First-principles data

## bare Ru(0001), reaction [C5H14NSi]* + HfCpCl3 → Cl* + [C5H14NSi]Hf(C5H5)Cl2* (HfCpCl3 = trichloro(cyclopentadienyl)hafnium) at a full inhibitor layer of (dimethylamino)trimethylsilane (bound by SiMe3(NMe2) → SiC5H14N* + ½ H2; 1.9 per nm²), 1.57 nm² cell
r2SCAN+rVV10 results
remark: not checked against measurements
ΔE<sub>r</sub> for forming the adsorbed products from the non-interacting reactants: -0.09 eV